First-principles data

lithium chromium oxide Li2CrO3 [I4/mmm, no. 139] | r2SCAN+U | calculated VBM–CBM gap: 0.00 eV
Pb2BiCl [P63/mmc] | r2SCAN+rVV10 | calculated VBM–CBM gap: 0.00 eV